Computed values

formula & space group & functional & electron MFP at 300 K from r²SCAN [nm] \\
\hline
LuThB4 & P6/mmm & phonons alone in r2SCAN, at 300 K & 12.4 \\
YBe₂Al₂ & I4/mmm, No. 139 & phonons alone in r2SCAN, at 300 K & 19.1 \\
La2ON & R-3m & phonons alone in r2SCAN, at 300 K & 7.8 \\
Li₂PdPt & P6̄m2, No. 187 & phonons alone in r2SCAN, at 300 K & 30.2 \\
PdAu₂Hg & P4/mmm, No. 123 & phonons alone in r2SCAN, at 300 K & 27.5 \\
ScPdZn & Cmcm, No. 63 & phonons alone in r2SCAN, at 300 K & 8.0 \\
Li₄Pd₃Ag & P6̄m2, No. 187 & phonons alone in r2SCAN, at 300 K & 29.8 \\
Nb₁₂Ge₃Sb & Fm3̄, No. 202 & phonons alone in r2SCAN, at 300 K & 0.8 \\
Li₅In₂Al₂ & P3̄m1, No. 164 & phonons alone in r2SCAN, at 300 K & 21.9 \\
Ni3Be2Si3 & R3m & phonons alone in r2SCAN, at 300 K & 13.4 \\
HfGeTe & P4/nmm, No. 129 & phonons alone in r2SCAN, at 300 K & 17.8 \\
Sc₃PtBe₃Si₂ & P6̄2m, No. 189 & phonons alone in r2SCAN, at 300 K & 7.4 \\
CaPd₂B₂C & I4/mmm, No. 139 & phonons alone in r2SCAN, at 300 K & 9.9 \\
RbCu₄S₃ & P4/mmm, No. 123 & phonons alone in r2SCAN, at 300 K & 3.5 \\
AcPtSi₃ & I4mm, No. 107 & phonons alone in r2SCAN, at 300 K & 11.3 \\
MgIn₃ & Pm3̄m, No. 221 & phonons alone in r2SCAN, at 300 K & 11.7 \\